## CdZn2O3 (Imm2), +0.75% biaxial strain in the (001) plane
HSE06@PBE results
calculated bandgap energy: 1.72 eV

## K<sub>2</sub>S<sub>6</sub>TaV (P4/mmm, tetragonal)
PBEsol results
calculated bandgap energy: 0.00 eV